DFT results

R-3m CaGa2As2(11-20) on I-42m Cu2HgSiTe4(001); r2SCAN+rVV10; work of separation 0.73 J m-2; minimum interfacial distance 2.30 angstrom; dipole potential step across the interface -0.52 eV
film of pyrite-type PdSb2(111) on monoclinic Ir4Si5(001); r2SCAN+rVV10; work of separation 2.19 J m-2; minimum interfacial distance 2.35 angstrom; work function of PdSb2 minus that of Ir4Si5 0.27 eV